First-principles data

Calculations on an isolated pair of neutral Se and Sn atoms (lowest electronic state found, relative to the separate atoms) with scalar-relativistic r²SCAN (remark: not checked against measurements) yield a two-body interaction energy at 0.7 Å separation of 834.6 eV, a two-body interaction energy at 0.8 Å separation of 510.0 eV, a two-body interaction energy at 0.9 Å separation of 310.8 eV, a two-body interaction energy at 1 Å separation of 192.2 eV, a two-body interaction energy at 1.1 Å separation of 121.5 eV and a two-body interaction energy at 1.2 Å separation of 78.11 eV.
With scalar-relativistic r²SCAN, we obtain for the Sn–Hf pair (neutral atoms, isolated) (lowest potential curve found, separated-atom asymptote set to zero) (remark: not checked against measurements; lacks spin-orbit coupling, which matters here) a two-body interaction energy at 1.1 Å separation of 176.6 eV, a two-body interaction energy at 1.2 Å separation of 116.7 eV, a two-body interaction energy at 1.3 Å separation of 77.25 eV, a two-body interaction energy at 1.4 Å separation of 51.05 eV, a two-body interaction energy at 1.5 Å separation of 33.68 eV and a two-body interaction energy at 1.6 Å separation of 22.00 eV.